DFT results

| Formula | Space group | Case | Method | Remark | Result | experiment |
|---|---|---|---|---|---|---|
| Li2MgSiS4 | No. 82 | - | DFT-r2SCAN | doubtful | directional harmonic mean hole mass ⟨1/mh*⟩⁻¹ 1.411 m_e | - |
| VNbO5 (vanadium niobium oxide) | No. 129 | - | DFT (LDA) | doubtful: it relaxed to a cell whose proportions differ from the given one's by over 8% | directional harmonic mean hole mass ⟨1/mh*⟩⁻¹ 2.030 m_e | - |
| Sc2AsSbO8 | No. 65 | - | mTASK | - | directional harmonic mean hole mass ⟨1/mh*⟩⁻¹ 1.874 m_e | - |
| SnSiN2 | No. 46 | at 5 GPa | DFT-PBEsol | doubtful | directional harmonic mean hole mass ⟨1/mh*⟩⁻¹ 0.451 m_e | - |
| W2TiS5Te | No. 8 | - | HLE17 | - | directional harmonic mean hole mass ⟨1/mh*⟩⁻¹ 2.137 m_e | - |
| MoSe2 (molybdenum selenide) | No. 187 | at 1 GPa | revTPSS | - | directional harmonic mean hole mass ⟨1/mh*⟩⁻¹ 1.280 m_e; 50th-percentile optical transition energy 3.835 eV | MoSe2 (phase not stated): hole mass = 0.67 m_e (monolayer, spin-resolved, lighter of two spin-split valence bands) |
| Sr2ZnO2I2 | C2/m | - | DFT (LDA) | doubtful | directional harmonic mean hole mass ⟨1/mh*⟩⁻¹ 0.717 m_e | - |
| Sr2SnI6 (strontium tin iodide) | No. 166 | - | r²SCAN+D3(BJ) | - | directional harmonic mean hole mass ⟨1/mh*⟩⁻¹ 1.919 m_e | - |